First-principles data

Q: What does r²SCAN give for Co2GaGe (space group Fm-3m) (on the lattice of Co2AlGe)?
A: The calculated band gap is 0.00 eV.

Task: estimate the PBEsol result for ordered Ge0.5Sn0.5Ti2C2 (space group I-4).
Answer: calculated band gap 0.33 eV

Q: What does HSE06 give for ZnBa3Se4 (space group R-3c) (+0.8% uniaxial strain parallel to [0001])?
A: The calculated band gap is 2.69 eV.

Q: What does r²SCAN+SOC give for Ba2AuKSb2 (space group P-6m2)?
A: The calculated band gap is 0.00 eV.

Task: estimate the HSE06 result for MoTi4 (space group I4/m) (+1.5% uniaxial strain parallel to [100]).
Answer: calculated band gap 0.00 eV

Q: What does PBEsol give for Zn2N (space group P42/mnm) (on the lattice of Co2N)?
A: The calculated band gap is 0.00 eV.

Task: estimate the HSE06+D3 result for C6H8N10O10 (space group P-1) (biaxially strained by +1% in the (001) plane).
Answer: calculated band gap 3.58 eV

Q: What does PBEsol give for Cr4W4Ta (space group I4/mmm) (external pressure of 6 GPa)?
A: The calculated band gap is 0.00 eV.

Q: What does HISS give for Sn4Cu2Pd (space group C2/m)?
A: The calculated band gap is 0.00 eV.

Task: estimate the LDA result for CoMnYGe2 (space group I-4m2).
Answer: calculated band gap 0.00 eV

Q: What does HSE06 give for Al3Ni2U (space group P6/mmm) (remark: not the ground state)?
A: The calculated band gap is 0.00 eV.
Experimentally, it has a band gap of 0 eV (hexagonal, a metal, no gap).

Task: estimate the PBEsol+U result for pyrite TiO2.
Answer: calculated band gap 1.80 eV
Experiment gives TiO2 (phase not stated) a band gap of 3.03 eV (0 K).